Calculated properties

Within MACE-MPA-0 (machine-learned potential), OsHgSr₂O₆ [No. 225] is found to have a lowest optical phonon at the zone centre (negative if imaginary) of -213.8 cm⁻¹.
Within r²SCAN, RuW [No. 123] is found to have a lowest optical phonon at the zone centre (negative if imaginary) of 141.7 cm⁻¹.
ordered NiGe₀.₅Si₀.₅ [No. 25] (+2% strain along the [100] axis, no transverse cell relaxation) was studied in GGA-PBE, where its calculated band gap equals 0.00 eV.
Within revTPSS, WTi₂HfN₄ [No. 156] (under 4.5 GPa pressure) is found to have a density of states within about 0.2 eV of the Fermi level of 0.495 states/eV per atom.